At the GAM level, the (110) surface of NbRu2RhAl2 in P4mm (4.3 Å film) (remark: doubtful: it includes the strain energy of another functional's geometry) shows a surface formation energy of 2.53 J m-2. According to HSE06, Ca2Ta2O7 (1 1 0) in C2/m, no. 12 (slab thickness = 10.9 Å) has a computed energy band gap of 5.65 eV. At the TM level, a Bi dopant on a Ti site (next to 3 S and 3 Se) in Ti2Pt3S5Se5 in P1, no. 1 (substitution level 1/4) (remark: doubtful: it includes the strain energy of another functional's geometry) shows a substitution energy of 3.67 eV. At the HSE03 level, LuScNb2Si2 in P4mm, no. 99 shows a DOS near EF (about ±0.4 eV) of 0.662 states/eV per atom. At the DD-r2SCANH level, TlAg3Al2F10 in Pmm2 shows a computed energy band gap of 5.78 eV. According to r2SCAN, a Bi dopant on a Te site (site 1 of 2) in CdZn5S4Te2 in P3m1, no. 156 (substitution level 1/8) has a substitution energy of 1.84 eV. According to PBEsol, RuPt5 in P4/mmm, no. 123 has an average volume per atom of 14.7 Å³ per atom. At the PET-OMAD-S (machine-learned potential) level, AlGa3P2Sb2 in Pm, no. 6 shows an average volume per atom of 24.0 Å³ per atom. At the HSE06 level, a neutral La-on-Cu antisite defect (site 1 of 2) in La2Cu3Ga in Fmmm, no. 69 (36 atoms per supercell, pure elements as reference) (remark: doubtful: it includes the strain energy of another functional's geometry) shows an energy of formation of 0.80 eV. At the PBEsol level, LiScZrCoCu2Al3 in Pm, no. 6 shows an average volume per atom of 15.5 Å³ per atom. At the evGW0@r2SCAN level, CsMgBr3 in P63/mmc shows a computed energy band gap of 6.80 eV. At the HSE06 level, a Rh dopant on a Zr site in rock-salt ZrC in Fm-3m, no. 225 (substitution level 1/16) shows a substitution energy of 4.59 eV.